We ran DFT (PBE) on Sc2O2Te in I4/mmm (remark: doubtful: the gap is so narrow that the bands may be crossed or inverted) and found that its calculated lowest direct band-gap energy E_dir is 1.720 eV.